Calculated properties

tetragonal AgO (space group I4₁/a), neutral oxygen self-interstitial, 32-atom cell, Ag-rich
functional: PET-MAD-S 1.6 (machine-learned potential)
defect formation energy: 1.57 eV

monoclinic HfZr₂TiO₈ (space group Pm), neutral vacant zirconium site (site 1 of 2), 24-atom cell, from the pure elements
functional: MACE-MPA-0 (machine-learned potential)
defect formation energy: 13.77 eV

inverse Heusler Mn₂CoSi (space group F4̄3m), neutral vacant cobalt site, 32-atom cell, from the pure elements
functional: DFT-PBEsol
remark: doubtful: it includes the strain energy of another functional's geometry
defect formation energy: 1.25 eV

NbMoC2 (space group P-3m1), neutral Nb-on-Mo antisite, 36-atom cell, from the pure elements
functional: DFT-PBEsol
defect formation energy: -0.48 eV

B2 ScCu (space group Pm3̄m), neutral vacant scandium site, 32-atom cell, Cu-rich
functional: DFT-PBE
defect formation energy: 1.77 eV

Pb2ZrTiO6 (space group Pm), neutral Pb vacancy, 30-atom cell, from the pure elements
functional: DFT-PBEsol
defect formation energy: 3.83 eV

Zn2SeTe (space group P3m1), neutral Te vacancy (site 1 of 3), 36-atom cell, from the pure elements
functional: PET-OMat-S (machine-learned potential)
defect formation energy: 2.89 eV

monoclinic K₄NaCl₅ (space group C2/m), neutral vacant potassium site (site 2 of 2), 30-atom cell, from the pure elements
functional: PET-OMat-S (machine-learned potential)
defect formation energy: 3.63 eV

monoclinic GeSi₂N₄ (space group Cc), neutral interstitial lithium atom, 28-atom cell, from the pure elements
functional: PBE+D3(BJ)
remark: doubtful: it includes the strain energy of another functional's geometry
defect formation energy: 3.46 eV

GaN, neutral vacant gallium site, 36-atom cell, Ga-rich
functional: DFT-PBEsol
defect formation energy: 7.54 eV

orthorhombic InGa₅As₆ (space group Pmm2), neutral vacant arsenic site (site 3 of 4), 24-atom cell, from the pure elements
functional: PBE+D3
remark: doubtful: it includes the strain energy of another functional's geometry
defect formation energy: 2.36 eV

tetragonal TiZrN₂ (space group P4/mmm), neutral vacant titanium site, 32-atom cell, from the pure elements
functional: PET-OMAD-S (machine-learned potential)
defect formation energy: 3.07 eV

cubic LuNiP (space group F4̄3m), neutral vacant lutetium site, 24-atom cell, from the pure elements
functional: AM05
remark: doubtful: it includes the strain energy of another functional's geometry
defect formation energy: 1.55 eV

CuPt-type InGaP₂, neutral vacant gallium site, 28-atom cell, from the pure elements
functional: DFT-r2SCAN
defect formation energy: 3.76 eV

InN, neutral nitrogen self-interstitial, 36-atom cell, N-rich
functional: DFT-PBE
defect formation energy: 3.38 eV

orthorhombic SiGe₇ (space group Pmm2), neutral germanium self-interstitial, 32-atom cell, Si-rich
functional: MACE-MPA-0 (machine-learned potential)
defect formation energy: 2.72 eV

rhombohedral YSc₄N₅ (space group R3̄m), neutral vacant nitrogen site (site 3 of 3), 30-atom cell, from the pure elements
functional: DFT-PBEsol
defect formation energy: 3.22 eV

PdNb₂S₃Se₃, neutral vacant selenium site (site 1 of 3) in a sheet, 27-atom cell, from the pure elements
functional: DFT-r2SCAN
defect formation energy: 2.33 eV

orthorhombic CuAl₇ (space group Pmmm), neutral interstitial boron atom, 32-atom cell, Al-rich
functional: PBE+D4
remark: doubtful: it includes the strain energy of another functional's geometry
defect formation energy: 1.17 eV

orthorhombic Hf₂ZrSnO₈ (space group Pmmm), neutral vacant oxygen site (next to 3 Hf), 24-atom cell, from the pure elements
functional: DFT-PBEsol
remark: doubtful
defect formation energy: 7.13 eV

HfZrTiN3 (space group P3m1), neutral N interstitial, under +1.5% of biaxial strain in the (0001) plane, 24-atom cell, from the pure elements
functional: DFT-r2SCAN
remark: doubtful: it includes the strain energy of another functional's geometry
defect formation energy: 3.57 eV

rhombohedral ZnO (space group R3m), neutral interstitial lithium atom, under +1% of biaxial strain in the (111) plane, 32-atom cell, O-rich
functional: DFT-PBEsol
remark: doubtful: it includes the strain energy of another functional's geometry
defect formation energy: -0.83 eV

rhombohedral Ge₇Si₃ (space group R3m), neutral vacant germanium site (site 7 of 7), 30-atom cell, Si-rich
functional: DFT-PBE
remark: doubtful
defect formation energy: 2.32 eV

trigonal Ga₄N₂PAs (space group P3m1), neutral vacant nitrogen site (site 2 of 2), 32-atom cell, from the pure elements
functional: PET-MAD-S 1.6 (machine-learned potential)
defect formation energy: 2.23 eV